compound  space group  theory  formation energy from the elements [eV/atom]
Cs₂TiBrI₅  I4mm, No. 107  optB88-vdW  -1.66
Ba₃CdInSb₄  Cm, No. 8  DFT-PBE  -0.75